DFT results

| crystal | symmetry | case | method | remark | result |
|---|---|---|---|---|---|
| orthorhombic FeCoB | Fmmm, No. 69 | - | PBEsol | - | V/N 8.5 Å^3/atom |
| tetragonal FeGe2 | P4/mmm, No. 123 | - | PBE | - | ΔH_f -0.03 eV per atom |
| PtPdF8 | C2 | -1% uniaxial strain along [100] | PBEsol | doubtful: the k-points may have missed a band edge, or a crossing of bands | electron effective mass m* 3.70 m₀ |
| monoclinic ordered Ge0.375Si0.625 | Cm, No. 8 | +3% uniaxial strain along [100], other dimensions held | PBEsol | - | strain energy per atom 9.590 meV/atom; uniaxial tensile stress (negative in compression) 4.917 GPa |